Computed values

- TiHfCN (space group P4/mmm): DFT (PBEsol) mean density of states in a window of roughly ±0.2 eV centred on EF 0.280 states/eV per atom, Fermi velocity averaged over the Fermi surface 6.918 10⁵ m/s, G_VRH 197.5 GPa, Hill-averaged Young's modulus 477.1 GPa, elastic modulus C11 550.6 GPa, elastic modulus C12 184.5 GPa